DFT results

Compound & Space group & Method & Electron effective mass m* [m0] \\
\hline
SrCaSnPbTe$_{4}$ & P2/m & WC & 0.18 \\